Computed values

Formula  Case  Functional  Remark  In 1s BE shift (initial state only) vs. mean In BE of the defect-free film [eV]  Initial-state contribution to the In 1s binding energy shift, referenced to the same atom with no defect present [eV]
low-density non-crystalline InGaZnO4 (mass density 5.53 g/cm³)  In atom (with a share of the trapped electrons; neighbours O at 2.19, 2.20 and 2.22 Å; nearest metal In at 2.98 Å; 2.71 Å from the defect) at interstitial H (charge -1; as a hydroxyl; nearest metals Zn at 2.5 Å, Ga at 2.6 Å, In at 2.7 Å, Zn at 2.8 Å and Ga at 3.0 Å)  r²SCAN  not checked against measurements; a learned potential made the glass; the structure isn't a minimum in HSE06; metals trap two of the electrons, and in HSE06 such forms are almost never as stable as charge +1; includes a lasting rearrangement of the glass; without the cell's charged background, about 0.2 eV higher per unit of positive charge; with the core hole its sign may differ  0.86  0.71
amorphous indium gallium zinc oxide with an atomic ratio of In:Ga:Zn = 4:1:1  In atom (bonded to 5 O; 3.16 Å from the defect) at interstitial H (charge -1; as a hydroxyl; nearest metals Ga at 2.5 Å, Zn at 2.7 Å, In at 2.7 Å, Zn at 3.1 Å and In at 3.2 Å)  r²SCAN  not checked against measurements; a learned potential made the glass; it may ionize in a larger cell; metals trap two of the electrons, and in HSE06 such forms are almost never as stable as charge +1; without the cell's charged background, about 0.2 eV higher per unit of positive charge; with the core hole its sign may differ  -0.11  0.07
a-InGaO (In:Ga = 1:1)  In atom (bonded to 6 O; 2.85 Å from the defect) at interstitial H (charge -1; as a hydroxyl; nearest metals Ga at 2.3 Å, In at 2.5 Å, In at 2.7 Å, In at 2.7 Å and In at 2.9 Å)  r²SCAN  not checked against measurements; a learned potential made the glass; metals trap two of the electrons, and in HSE06 such forms are almost never as stable as charge +1; without the cell's charged background, about 0.2 eV higher per unit of positive charge; with the core hole its sign may differ  -0.12  0.08
amorphous indium gallium zinc oxide with an atomic ratio of In:Ga:Zn = 5:1:6  In atom (bonded to 6 O; to 5 O without the defect; 3.33 Å from the defect) at interstitial H (charge -1; as H on metal; nearest metals Zn at 1.7 Å, Zn at 1.7 Å, Zn at 1.8 Å, In at 2.9 Å and Zn at 3.3 Å)  r²SCAN  not checked against measurements; a learned potential made the glass; usually not the lowest form at this charge; includes a lasting rearrangement of the glass; without the cell's charged background, about 0.2 eV higher per unit of positive charge; with the core hole its sign may differ  0.32  -0.09